Simulation summary

At the PET-OMat-S (machine-learned potential) level, ScPd6Te (P4/mmm) shows an elastic constant C44 of 47.56 GPa, a Poisson's ratio (Hill average) of 0.358, a longitudinal speed of sound in a polycrystal of 4.320 km/s, a transverse speed of sound in a polycrystal of 2.029 km/s and an elastic Debye temperature of 266.8 K.